With DFT (r2SCAN), we obtain for La2Ir4ZnAs3 (P-4m2) a reflectivity for light of wavelength 450 nm of 47 %, a reflectivity for light of wavelength 550 nm of 47 %, a reflectivity for light of wavelength 633 nm of 48 % and a reflectivity for light of wavelength 650 nm of 49 %.

Calculations on Ba4Y2Cu5PdO14 (Fmmm) with DFT (r2SCAN) yield a local magnetic moment on Pd of 0.23 μB.

Calculations on CaBi2B4O10 (P-1) with DFT (r2SCAN) yield a B/G of 2.23, a longitudinal elastic wave velocity (vl) of 4.37 km/s, a shear sound velocity of 2.32 km/s, a vm of 2.59 km/s, a Debye temperature of 338 K and a minimum phonon thermal conductivity of 0.96 W/(m·K).

With DFT (r2SCAN), we obtain for TaV2Al4 (I4/mmm) a DOS(EF) (with SOC) of 0.57 per eV per atom and a cohesive energy including spin-orbit coupling of 4.76 eV atom⁻¹.